First-principles data

## cadmium zinc oxide (CdZnO2) in Cm, (001) biaxial strain, ε∥ = +2%, ε⊥ = 0
DFT-PBEsol results
average nearest-neighbor distance: 2.051 Å
shortest bond length from Zn to its first coordination sphere: 1.976 Å
d_max from Zn to its first coordination shell: 2.039 Å

## ScInO3 in R32, -4.5% biaxial strain in the (0001) plane, other dimensions held
DFT-PBE results
average nearest-neighbor distance: 2.043 Å
shortest bond length from O to its first coordination sphere: 2.018 Å
d_max from O to its first coordination shell: 2.225 Å